First-principles data

Within DFT (r2SCAN), B migration by the interstitial mechanism in ZrSi2 (space group Cmcm) (at rest B takes a site of Si and pushes that atom out, at the highest saddle for diffusion along [001], B next to 2 Si, host Si displaced off the lattice sites) is found to have an energy ħω of the lower of the two B modes transverse to the diffusion path (frozen lattice) of 53 meV and a higher B vibrational frequency ħω normal to the jump path in a rigid host lattice of 102 meV.